DFT results

With r²SCAN+U, we obtain for Cu₂NiF₅ [Cmcm, orthorhombic] (calculated at 300 K) (remark: metallic, and in good metals electrons carry most of the heat; the lattice part leaves out scattering by electrons, so may be too high) a κL along a of 3.1 W/mK, a lattice contribution to the b-axis thermal conductivity of 1.6 W/mK and a κph ∥ c of 2.5 W/mK.
With r²SCAN+U, we obtain for Ga₂CrMoO₆ [C2/c, monoclinic] (calculated at 600 K) a phonon thermal conductivity of 11 W/mK, a kL (no isotope scattering) of 12 W/mK, a κph with boundary scattering for 100 nm grains of 6.6 W/mK, a phonon thermal diffusivity of 3.4 mm²/s, a heat capacity at constant volume (Cv) of 3.36 MJ/(m³ K) and a Cv-weighted anharmonic phonon linewidth as % of frequency of 1.4.